| Compound | Space group | Method | Remark | Bulk-to-shear modulus ratio | Longitudinal speed of sound [km s⁻¹] | Transverse elastic wave velocity vt [km s⁻¹] | Average acoustic velocity [km s⁻¹] | T_Debye [K] | Lower limit of lattice thermal conductivity [W m-1 K-1] |
|---|---|---|---|---|---|---|---|---|---|
| Ge1 Y6 Zn5 | #65 | r2SCAN | metallic, and in good metals electrons carry most of the heat | 1.74 | 4.58 | 2.61 | 2.90 | 306 | 0.68 |
| MgNi2TeO6 | P21/c | r²SCAN+U | - | 1.68 | 6.71 | 3.87 | 4.30 | 586 | 1.7 |
| Ti2Se | Pnma | r2SCAN | metallic, and in good metals electrons carry most of the heat | 1.81 | 6.31 | 3.56 | 3.96 | 465 | 1.2 |
| β-MgPd3 | #221 | r2SCAN | metallic, and in good metals electrons carry most of the heat | 3.53 | 4.59 | 2.08 | 2.34 | 282 | 0.79 |
| Ca2 O6 Rh1 Ta1 | #14 | r2SCAN | - | 2.07 | 6.88 | 3.73 | 4.16 | 545 | 1.5 |
| SnTa2O6 | C2/c | r2SCAN | - | 1.75 | 5.18 | 2.95 | 3.28 | 415 | 1.1 |
| C1 F1 Y2 | #10 | r2SCAN | metallic, and in good metals electrons carry most of the heat | 1.73 | 5.93 | 3.39 | 3.77 | 427 | 1.0 |
| Cu5 Rh1 Zn6 | #65 | r2SCAN | metallic, and in good metals electrons carry most of the heat | 3.17 | 4.75 | 2.24 | 2.52 | 322 | 0.95 |
| Cr1 Ga1 Ru2 | #123 | r2SCAN | metallic, and in good metals electrons carry most of the heat | 1.79 | 6.39 | 3.62 | 4.02 | 506 | 1.4 |
| garnet-type Co3Al2Si3O12 | - | r²SCAN+U | - | 1.97 | 8.37 | 4.60 | 5.13 | 724 | 2.2 |
| Cr3N | C2221 | r2SCAN | metallic, and in good metals electrons carry most of the heat | 1.24 | 6.48 | 4.04 | 4.45 | 587 | 1.6 |
| F1 Ni1 Sb1 | #59 | r2SCAN | metallic, and in good metals electrons carry most of the heat | 2.67 | 4.50 | 2.25 | 2.52 | 307 | 0.83 |